With ωB97M-V//r2SCAN+rVV10, we obtain for GaEt3 adsorbed on Si(100)-(2×1), with one F on each dimer atom (adsorbed without dissociation, 0.85/nm²) (remark: not checked against measurements; at best metastable, as a reacted form is lower in r2SCAN+rVV10) an adsorption energy (negative if bound) of -0.65 eV.
With RPBE-D3//r2SCAN+rVV10, we obtain for hydroxylated α-Al2O3(0001) with 5.1 terminal OH and 5.1 bridging OH per nm², with HCl adsorbed (adsorbed without dissociation, 0.73/nm²) (remark: not checked against measurements; at best metastable, as a reacted form is lower in r2SCAN+rVV10) an adsorption energy (negative if bound) of -0.20 eV.
With ωB97M-V//r2SCAN+rVV10, we obtain for (2,4-dimethylpentadienyl)(ethylcyclopentadienyl)ruthenium adsorbed on amorphous HfO2 with 6.7 OH per nm² (adsorbed without dissociation, 0.84/nm²) (remark: not checked against measurements; one small patch, and a learned potential made the glass) an adsorption energy (negative if bound) of -1.55 eV.
With r2SCAN+rVV10, we obtain for MeOH adsorbed on α-cristobalite SiO2(101) with 4.9 Si-CH3 per nm² (adsorbed without dissociation, 0.61/nm²) (remark: not checked against measurements) an adsorption energy (negative if bound) of -0.40 eV.